twin boundary on (21-33) in AlB₂-type TiB₂ / DFT-r2SCAN (remark: not checked against measurements) / grain boundary energy: 3.642 J/m² / excess volume per area: 0.50 Å
β-Si3N4 in P63/m, Os on Si's site, net spin 1 μB at charge -1 and 0 μB at charge -2, in a metastable form at charge -2 / DFT-r2SCAN (remark: one charge is never the lowest (negative U); a lower electronic state was found; such barriers missed their lab check, and real ones can be far lower) / classical capture barrier from the configuration-coordinate curves (electron capture at charge -1): 0.03 eV / Marcus capture barrier (electron capture at charge -1): 0.02 eV
near-interface regular Hf–O bond, a-HfO₂ on a-InGa₃Zn₂O₈, 3.0 Å into the amorphous HfO2 from interface 1, total charge 0, reaction: Hf-O + H2O → Hf-OH + H-O / DFT-r2SCAN (remark: one path at one site in one model; may include a change elsewhere in the stack; the reactants have a lower arrangement; the products have a lower arrangement; not checked against measurements) / reaction energy (final less initial state): 0.30 eV
MoOCl₄ on amorphous SiO₂ (4.1 F per nm²), coverage 0.69 per nm², reacted: split into MoOCl3 (on O) and Cl (on Si), 1 Mo-Cl bond opened / RPBE-D3//r²SCAN+rVV10 (remark: not checked against measurements; one small patch, and a learned potential made the glass; the surface is metastable, as it has a lower form; other products may be lower) / reactive adsorption energy from the gas (negative if exothermic): -0.93 eV
GaN (wurtzite), Gd content 16.7% of cation sites, (0001) film, εxx = εyy = +1%, single SQS cell (Ga₄₀Gd₈N₄₈), single ferroelectric domain / DFT-PBEsol (remark: the same calculation in r2SCAN+rVV10 missed its lab check) / piezoelectric constant d33,f of a clamped film (along its normal): 5.51 pm/V
wurtzite Al0.67Sc0.33N with Mg on 8.33% of the cation sites and Ti on 8.33% of the cation sites, stress-free, one quasi-random Al24Sc16Ti4Mg4N48 cell / DFT-HSE06 / static permittivity perpendicular to c (at fixed strain): 9.88 / static permittivity along c (at fixed strain): 15.34
zinc-blende AlAs in #216, substitutional Sn impurity at the As site, 1×10²⁰ cm⁻³ of defects in the -1 charge state, neglecting phonon-carrier scattering / HSE06 (partly with r²SCAN force constants) + T-matrix and Boltzmann transport (remark: the same calculation in r2SCAN missed its lab check on dopants that give free carriers; the defect's scattering is probably a little low) / reduction of the lattice thermal conductivity at 300 K: 56 % / added thermal resistivity at 300 K: 13 m K/kW
non-crystalline In–Ga–Zn oxide with [In]:[Ga]:[Zn] = 1:1:2, In atom (neighbours O at 2.06, 2.07, 2.07 and 2.07 Å; nearest metal Zn at 3.12 Å; 2.58 Å from the defect) at an O vacancy (charge +1; the missing O was bonded to 2 In and 1 Ga; nearest metals In at 2.1 Å, Ga at 2.5 Å, In at 2.6 Å, Zn at 3.1 Å and In at 4.0 Å) / HSE06 on r²SCAN geometries (remark: a learned potential made the glass; this form is never the stable one in HSE06) / net s spin on the atom (in its PAW sphere): 0.007 electrons / net p spin on the atom (in its PAW sphere): 0.007 electrons / net d spin on the atom (in its PAW sphere): 0.007 electrons
Ir in #225, S interstitial at the 60° 1/2⟨110⟩ dislocation, b = 1/2⟨110⟩, ξ ∥ ⟨110⟩, (111) glide plane, defect repeated periodically every 8.1 Å along the line / DFT-PBEsol / distance from S to its nearest atom (at the core): 2.2 Å / Löwdin charge of S (at the core): 0.24 e / distance of its best site from the core's centre: 5.3 Å / excess Voronoi volume of its best site in the clean core: 5.9 %
Pd₂LaSi₂ in #139 / TASK (remark: not checked against measurements) / product ρλ of resistivity and mean free path (constant mean free path, along a): 15.5 ×10⁻¹⁶ Ω m² / product ρλ of resistivity and mean free path (constant mean free path, along c): 8.61 ×10⁻¹⁶ Ω m² / product ρλ of resistivity and mean free path (constant mean free path, averaged over directions): 12.3 ×10⁻¹⁶ Ω m²
adsorbed cyclo[CH₂CHCHCHCHCH] on the Si-terminated Mo₅Si₃(110) surface / rev-vdW-DF2 (remark: this method missed its lab check) / formation energy (against CH4(g) and H2(g)): 5.40 eV
wurtzite CdS, substitutional Si impurity at the S site / DD-RSH-CAM (remark: a further charge may be stable) / highest stable charge: 4 e
Me-amd loss from adsorbed Al(Me-amd)(CH₃), giving Al(CH₃)* + Me-amd*, on Al/Co-terminated CoAl(110), Me-amd: N,N'-dimethylacetamidinate / RPBE//rev-vdW-DF2 / activation barrier from the adsorbed reactant: 0.32 eV
AlCl(AsH₃)(g) dissociating to AlCl(g) and AsH₃(g) / B2GP-PLYP-D3(BJ)//ωB97X-D3(BJ) (remark: not checked against measurements) / bond dissociation energy at 0 K: 0.11 eV
amorphous oxide of In and Zn in the atomic ratio 1:2, O atom (bonded to 1 In and 2 Zn; 1.80 Å from the defect) at interstitial H (charge +1; as a hydroxyl; nearest metals Zn at 2.3 Å, In at 2.6 Å, In at 2.8 Å, In at 2.9 Å and Zn at 3.2 Å) / HSE06 on r²SCAN geometries (remark: such values missed their lab check; a learned potential made the glass) / quadrupole coupling C_Q of ¹⁷O: 4.27 MHz
V_O with 2 added F near the m-HfO₂(001)/a-SiO₂ interface, distance to interface 1 = 0.2 Å, in m-HfO₂ / DFT-r2SCAN (remark: one site in one model; includes a wider rearrangement of the stack; not checked against measurements) / binding energy (positive if bound) relative to 2 separate atoms of interstitial F 4.7 Å into the amorphous SiO2 (Fermi level at the CBM of monoclinic HfO2): 1.62 eV
clean Ru(0001), band of the antisymmetric deformation of CH3 bonded to N (mixed with the umbrella of CH3 bonded to N; the higher in wavenumber of 2 such; 15 modes per cell) at the reacting site after the step Hf(NMe2)4 → Hf(NMe2)3* + NMe2*, supercell cross-section 1.0 nm² / r²SCAN+rVV10 (remark: such values missed their lab check in r2SCAN+rVV10; the product may have lower forms) / harmonic wavenumber of the band's lowest mode: 1412 cm-1 / harmonic wavenumber of the band's highest mode: 1500 cm-1
gaseous RhClBr, name: bromochlororhodium / PBE0-D3(BJ)//ωB97X-D3(BJ) / electronic energy of the doublet relative to the quartet: 0.50 eV
polar orthorhombic HfO₂ (space group Pca2_1) with 12.5% of the cations replaced by Y and 12.5% by Ta, no applied stress, one quasirandom Hf₂₄Y₄Ta₄O₆₄ supercell, single-domain homogeneous reversal, Pbcm-mediated, O crossing from one side of the cation planes to the other / r²SCAN+rVV10 / volume per cation site (at the transition state): 32.86 Å³ / theoretical band gap (at the transition state): 4.0 eV
an extra Cd atom in hydrogenated amorphous silicon nitride (SiN:H) with 20% H, charge +1, Fermi level at mid-gap, mean over cells' lowest sites / DFT-r2SCAN (remark: not checked against measurements; the glass is a bond-switching model; the guest binds to a flaw of the glass in some cells) / solution energy (against bulk Cd): 2.11 eV / solution energy (against a free Cd atom): 1.04 eV
gas-phase reaction Co(dmae)2 → Co(dmae) + dmae, dmae: 2-dimethylaminoethoxo / PBE0-D3(BJ) / Co-O distance to the leaving ligand in the reactant: 1.822 Å / Co-N distance to the leaving ligand in the reactant: 1.972 Å / total Wiberg-Mayer bond order to the leaving ligand: 0.86 / Bader charge on the leaving ligand in the reactant: -0.53 e / electronic dissociation energy to unrelaxed fragments: 513 kJ/mol
AlCl₃ on the bare AlN(10-10) surface, non-dissociative adsorption, θ = 1.08 nm⁻² / r²SCAN+rVV10 (remark: not checked against measurements; at best metastable, as a reacted form is lower in r2SCAN+rVV10) / adsorption energy (against half a free Al2Cl6 molecule): -3.56 eV
PbAu₂Ca₂ in #127, r²SCAN geometry / DFT-r2SCAN / product ρλ of resistivity and mean free path (constant mean free path, along a): 19.5 ×10⁻¹⁶ Ω m² / product ρλ of resistivity and mean free path (constant mean free path, along c): 12.1 ×10⁻¹⁶ Ω m² / product ρλ of resistivity and mean free path (constant mean free path, from the conductivity's mean over directions): 16.2 ×10⁻¹⁶ Ω m²
Σ19 (116)[1-10] symmetric tilt grain boundary in CsCl-type NiAl / PBEsol + Landauer transport (remark: the same calculation in r2SCAN missed its lab check on pure metals' clean boundaries) / specific resistance: 0.527 fΩ m² / mean electron reflection probability: 34.4 % / Landauer conductance per area: 0.6525 ×10¹⁵ S/m²
gas-phase reaction SiMe3I → SiMe2I + Me / PBE0-D3(BJ) / Si-C distance to the leaving ligand in the reactant: 1.864 Å / total Wiberg-Mayer bond order to the leaving ligand: 0.90 / relaxed force constant of the bond that breaks: 291 N/m / Bader charge on the leaving ligand in the reactant: -0.69 e / electronic dissociation energy to unrelaxed fragments: 416 kJ/mol
non-crystalline In–Ga–Zn oxide with [In]:[Ga]:[Zn] = 1:1:4, Zn atom (neighbours O at 1.93, 1.94 and 2.12 Å; H at 1.64 Å; nearest metal Zn at 2.90 Å; 1.64 Å from the defect) at an O vacancy holding one H (charge +1; as H on metal; the missing O was bonded to 4 Zn; nearest metals Zn at 2.1 Å, Zn at 2.3 Å, Zn at 2.4 Å, Zn at 2.6 Å and Zn at 3.3 Å) / HSE06 ΔSCF on r²SCAN geometries (remark: not checked against measurements; a learned potential made the glass; includes a lasting rearrangement of the glass; without the cell's charged background, about 0.2 eV higher per unit of positive charge) / core-level Zn 2p binding-energy shift (relative to its element's mean in the defect-free film): 0.37 eV
reaction chd* → cyclo[CH2CHCHCHCHCH]* + H* on N/Ti-terminated TiN(100), chd: 1,3-cyclohexadiene / harmonic transition-state theory on RPBE//rev-vdW-DF2 (remark: the reactant is unbound in this method, so this means little) / log10 of the forward rate constant in s⁻¹ (200 °C): 1.5 / log10 of the forward rate constant in s⁻¹ (300 °C): 3.4 / log10 of the forward rate constant in s⁻¹ (400 °C): 4.8
the reaction Si2H6* → SiH3SiH2* + H* on Mo(110) precovered with 2.9 (CH3)3CN per nm², 1.75 nm² cell / RPBE//rev-vdW-DF2 (remark: it may split as it lands; the saddle is mainly another motion than the bond's breaking; the reactant is unbound in this method, so this means little) / activation barrier from the adsorbed reactant: 0.74 eV
polar dissociation of an isolated SbFCl molecule to SbCl⁺ and F⁻ by electron impact / B2GP-PLYP-D3(BJ)//ωB97X-D3(BJ) (remark: not checked against measurements) / thermochemical threshold energy at 0 K: 9.31 eV
HF-treated bixbyite Y₂O₃(111) (bare before treatment, 9.3 HF/nm² adsorbed), 1.94 nm^2 surface supercell / r²SCAN+rVV10 (remark: a rebuilt layer, which a real surface needn't reach) / mean Bader charge (added F bonded to 3 Y): -0.84 e / mean F-Y bond length (added F bonded to 3 Y): 2.370 Å
two-atom system of uncharged Cl and Te in free space, pair potential normalized to the Coulomb repulsion of the bare nuclei, lowest electronic state obtained / scalar-relativistic r²SCAN (remark: not checked against measurements) / screening function (0.25 Å apart): 0.181 / screening function (0.3 Å apart): 0.145 / screening function (0.35 Å apart): 0.115 / screening function (0.4 Å apart): 0.0920 / screening function (0.45 Å apart): 0.0752 / screening function (0.5 Å apart): 0.0627
AlN, layered hexagonal, buckling suppressed by constraint, Lu dopant on 33.3% of cation sites, film constrained in plane to the (0001) net of the wurtzite phase, equibiaxial strain +3%, alloy modeled by one Al₃₂Lu₁₆N₄₈ SQS / r²SCAN+rVV10 / effective coordination number of Al: 3.9 / mean bond length of Al: 1.930 Å / effective coordination number of Lu: 4.6 / mean bond length of Lu: 2.170 Å / effective coordination number of N: 3.8 / mean bond length of N: 1.986 Å